First-principles data

* monoclinic Ag2SrBaSb2Se6 in Pm: DFT-LDA volume 26 Å³/atom
* TaHfSi, (001) film, about 7 Å thick, orientation given in the ordered crystal's axes, with titanium in place of the outermost hafnium: DFT-LDA density of states within about 0.2 eV of the Fermi level 0.695 states/eV per atom
* tetragonal MoNb2Zr(110) surface in P4/mmm, t_film = 4.6 Å: MACE-MPA-0 (machine-learned potential) surface energy 1.9 J/m2
* Hf2Rh6C in Fm-3m: PET-OMAD-S (machine-learned potential) bulk modulus 226 GPa
* tetragonal AgLi2AsS4 in I-42m: DD-RSH-CAM calculated band gap 2.9 eV
* AgPd6Fe2, (001) film, roughly 8 angstroms thick, using the ordered phase's crystallographic axes: HSE06 hybrid DFT work function 4.1 eV
* MoPt2Si2Ge in Pmc21, (010) surface, 9.3 Å film: TM (remark: doubtful: it includes the strain energy of another functional's geometry) surface energy 2.9 J/m2
* monoclinic Al3In4Sb7 in Cm, Se incorporated on the Sb sublattice (site 7 of 7), 1/21 substitution: r2SCAN meta-GGA (remark: doubtful: the cell, or its vacuum, may be too small for this result) calculated widest gap near the Fermi level 0.212 eV
* MnP-type NiGe(010) surface, t_film = 5.1 Å: SevenNet-l3i5 (machine-learned potential) surface energy 1.2 J/m2
* monoclinic SnSbTe3 in P2_1/m, sheet, layer number N = 1: r2SCAN+rVV10 formation energy -0.1 eV/atom
* Hf4Ru3Ir in I4/mmm, (100) surface, 11.4 Å film: PET-OMAD-S (machine-learned potential) surface energy 2.1 J/m2
* tetragonal Sn4ZnRu in I4/mcm, Ag incorporated on the Ru sublattice, 1/4 substitution: HISS density of states within about 0.4 eV of the Fermi level 0.331 states/eV per atom
* orthorhombic Hf2PbBaO6 in Amm2, neutral Ba self-interstitial, relative to the pure elements, supercell of 30 atoms: DFT (PBEsol) (remark: doubtful: two programs disagree under PBEsol) formation energy 1.8 eV
* tetragonal Al4InP5 in I-4m2, neutral P vacancy defect (site 2 of 3), supercell of 50 atoms: r2SCAN meta-GGA net spin moment of the cell 1 μB, largest spin moment on one atom 0.063 μB
* rhombohedral Hf3N4(11-20) surface in R-3m, t_film = 8.5 Å: HSE06 hybrid DFT calculated smallest direct gap 1.704 eV; vs observed: bulk Hf3N4 (cubic (c-Hf3N4), I-43d): band gap = 1.8 eV
* tetragonal AlCa2O4 in I4/mmm: r2SCAN meta-GGA density of states within about 0.4 eV of the Fermi level 0.720 states/eV per atom
* tetragonal Ga2S3 in I4_1md, Ge incorporated on the Ga sublattice, 25% Ge doping: r2SCAN meta-GGA lattice constant a 6.809 Å, lattice constant c 11.08 Å, mean distance from the doped site to its 4 nearest neighbours 2.423 Å, change in volume per atom 4.851 %
* hexagonal PdVS2(11-20) surface in P-6m2, t_film = 6.1 Å: DFT-LDA (remark: doubtful: it includes the strain energy of another functional's geometry) surface energy 1.4 J/m2
* orthorhombic Ga3Zn4CuLa2 in C222, Ag incorporated on the Zn sublattice (site 3 of 3), 1/12 substitution: HSE03 density of states within about 0.4 eV of the Fermi level 0.383 states/eV per atom
* SrV2O5 in P21/m: r2SCAN0 calculated gap between filled and empty levels 4.555 eV, largest spin moment on one atom 1.023 μB
* cubic V6GeSb in Pm-3, P incorporated on the Sb sublattice, 1/4 substitution: DFT-LDA density of states within about 0.4 eV of the Fermi level 1.148 states/eV per atom
* tetragonal Ta4N5 in I4/m, Se incorporated on the N sublattice (5-fold site), 1/20 substitution: DFT (PBEsol) substitution energy 4.1 eV
* tetragonal VDyO4(110) surface in I4_1/amd, t_film = 7.6 Å: PET-OMat-S+D3(BJ) (machine-learned potential) surface energy 1.0 J/m2
* orthorhombic In16Au2Ag3Ni3 in I222: r2SCAN+rVV10 (remark: doubtful: it includes the strain energy of another functional's geometry) energy of mixing from Ag3AuIn8 and Ni3AuIn8 in the Ibam structure 22.32 meV/atom